Simulation summary

PBEsol gives Cu4CdMnSi2Se8 (space group Pm) a hole mass (harmonic mean over directions) of 0.243 m_e and a largest spin moment on one atom of 4.141 μB.
r²SCAN+rVV10 predicts that 1T-niobium diselenide (space group P-3m1) (biaxial ε∥ = -3%, (0001) plane) (remark: without LO-TO splitting) has a highest zone-center phonon frequency of 324 cm⁻¹.
PET-OMAD-S (machine-learned potential) predicts that sodium carbonate (space group P63/mmc) (biaxial ε∥ = +4.5%, (0001) plane) has an energy relative to the unstrained cell of 17.27 meV/atom and a mean in-plane stress, positive in tension of 4.736 GPa.
PBEsol gives Al5CoNi (space group R3m) a volume of 13.8 Å³ per atom.
PBE+D3(BJ) gives BiAuLi2 (space group F-43m) a formation energy of -0.47 eV per atom.
PBEsol predicts that V6GaAl5 (space group C2/m) has a volume of 13.8 Å³ per atom.
r2SCAN predicts that Al2GaSb3 (space group Imm2) has a lowest optical phonon at the zone centre (negative if imaginary) of 64.67 cm⁻¹.
r2SCAN predicts that TiWO5 (space group Amm2) has a density of states within about 0.2 eV of the Fermi level of 0.051 states/eV per atom.
revTPSS gives InGaPBi (space group Pmm2) (remark: doubtful: it includes the strain energy of another functional's geometry) a formation energy of 0.04 eV per atom.
PBE0@PBE predicts that calcite-type gallium borate (biaxial ε∥ = -1.5%, (0001) plane) has a calculated band gap of 6.58 eV.
SevenNet-0 (machine-learned potential) predicts that AuCu3Sn4 (space group P2/m) has a volume of 20.4 Å³ per atom.
SevenNet-l3i5 (machine-learned potential) predicts that GaAlNd2O6 (space group R-3) (biaxial ε∥ = +3%, (0001) plane) has an energy relative to the unstrained cell of 24.80 meV/atom and a mean in-plane stress, positive in tension of 11.27 GPa.
PBEsol gives Al3NPSb (space group P3m1) a volume of 18.9 Å³ per atom.
PBEsol predicts that Ti3HfO8 (space group P-4m2) (biaxial ε∥ = +1%, (100) plane) has a lattice constant c of 9.890 Å, a density of 5.150 g/cm³, a mean distance to the nearest neighbour of 1.960 Å, a shortest distance from Hf to its first shell of neighbours of 1.994 Å, a longest distance from Hf to its first shell of neighbours of 2.183 Å and a strain normal to the (100) plane of -0.789 %.
rSCAN gives NiPt2Fe (space group P4/mmm) (remark: doubtful: it includes the strain energy of another functional's geometry) a formation energy of -0.29 eV per atom.
MACE-MPA-0 (machine-learned potential) gives V4TaC5 (space group I4/mmm) (remark: without LO-TO splitting) a highest zone-center phonon frequency of 639 cm⁻¹.